Computed values

Calculations on ZnCuS2 (P-4m2) with RPA@r2SCAN (remark: doubtful: it includes the strain energy of another functional's geometry) yield an energy of mixing ΔE_mix (reference states: ZnS and CuS, both in space group F-43m) of 78.89 meV per atom.